First-principles data

| crystal | case | theory | remark | result |
|---|---|---|---|---|
| initially bare 4H-SiC(11-20), after adsorbing 3.7 Br per nm² | reaction Br(g) → Br(surface), 1.07 nm² cell | r²SCAN+rVV10 | this method missed its lab check on metals | mean reaction energy (from zero up to this coverage) -3.17 eV |
| β-Si3N4(10-10) with 4.5 NH2 per nm² and 4.5 NH per nm², after exchanging 0.8 NH2 per nm² for Cl | reaction NH2(surface) + HCl(g) → Cl(surface) + NH3(g), 1.32 nm² cell | RPBE//r²SCAN+rVV10 | not checked against measurements | mean reaction energy (from zero up to this coverage) -0.36 eV |
| initially bare tetragonal SrTiO3(001), TiO2-ended, after replacing 9.9 O per nm² by S | reaction O(surface) + 1/2 S2(g) → S(surface) + 1/2 O2(g), 1.21 nm² cell | rev-vdW-DF2//r²SCAN+rVV10 | not checked against measurements; a rebuilt layer, which a real surface needn't reach | mean reaction energy (from zero up to this coverage) 1.81 eV |
| Nb(110) + 3.3 Br/nm² (adsorbed on the bare surface) | reaction 1/2 Br2(g) → Br(surface), 0.92 nm² cell | rev-vdW-DF2//r²SCAN+rVV10 | r2SCAN+rVV10 missed its lab check | mean reaction energy (from zero up to this coverage) -3.22 eV; mean reaction energy (from 1.1 per nm² up to this coverage) -3.23 eV |
| initially bare Au(100), after adsorbing 11.9 H per nm² | reaction 1/2 H2(g) → H(surface), 1.34 nm² cell | RPBE//r²SCAN+rVV10 | r2SCAN+rVV10 missed its lab check | mean reaction energy (from zero up to this coverage) 0.31 eV; mean reaction energy (from 8.9 per nm² up to this coverage) 0.43 eV |
| initially bare (110)-oriented rutile GeO2 after a surface uptake of 0.9 × 10¹⁴ HCl/cm² | reaction HCl(g) → HCl(surface, split or whole), 1.07 nm² cell | RPBE//r²SCAN+rVV10 | not checked against measurements; sensitive to the slab's thickness | mean reaction energy (from zero up to this coverage) -0.93 eV |
| I adsorbed on clean Si(100)-p(2×2) with tilted dimers, 5.1 atoms/nm² | reaction HI(g) → I(surface) + 1/2 H2(g), 1.18 nm² cell | RPBE//r²SCAN+rVV10 | r2SCAN+rVV10 missed its lab check on metals | mean reaction energy (from zero up to this coverage) -1.39 eV |
| initially bare α-Al2O3(1-102), after replacing 4.1 O per nm² by 2 Br each | reaction O(surface) + Br2(g) → 2 Br(surface) + 1/2 O2(g), 1.22 nm² cell | RPBE//r²SCAN+rVV10 | not checked against measurements; a rebuilt layer, which a real surface needn't reach | mean reaction energy (from zero up to this coverage) 0.88 eV |